DFT results

CdAlSbTe (R3m) by evGW0@r2SCAN => calculated minimum vertical band gap 2.004 eV
Ba2AlNbO6 (Fm-3m), uniaxially strained by +1.2% along [111] by DFT-HSE06 => calculated minimum vertical band gap 4.449 eV
rock-salt GaN (Fm-3m), +3% biaxial strain in the (110) plane by r2SCAN+D4 => calculated minimum vertical band gap 2.616 eV [observed: unstrained GaN (P63mc): band gap 3.4 eV (bulk)]
HgAlPSe (R3m) by DFT-HSE06 => calculated minimum vertical band gap 1.380 eV
Bi3AsS3Te3 (Pm), on the lattice of Bi3SbS3Te3 by HSE06+D3(BJ) => calculated minimum vertical band gap 0.678 eV
Ga2AlSb3 (P31m) by DFT-HSE06 => calculated minimum vertical band gap 0.786 eV
FrCs3Br4 (Cmmm), under biaxial strain of -2.25% in the (010) plane, other dimensions fixed by DD-RSH-CAM => calculated minimum vertical band gap 7.460 eV
PbTiO3 (P2_1/m), (100)-plane biaxial strain: -3% by DFT-HSE06 => calculated minimum vertical band gap 4.129 eV, strain energy E_s 7.583 meV/atom, ⟨σ_∥⟩ (tension positive) -2.448 GPa